First-principles data

| crystal | symmetry | system | theory | remark | result |
|---|---|---|---|---|---|
| SrCaNi2Zn | Imm2 | on the lattice of SrCaPd2Zn | PBEsol+DMFT | - | calculated band gap 0.0 eV |
| Co3 Ge1 Pd1 Si3 | R3 | - | SCAN | doubtful: it includes the strain energy of another functional's geometry | energy of formation -0.4 eV/atom |
| Cu3 Ge1 | Pm-3m | - | WC | - | energy of formation 0.0 eV/atom |
| K1 Na1 Sc1 Te4 Y1 | P2/m | - | PBEsol+D3(BJ)-ATM | - | bulk modulus 37 GPa |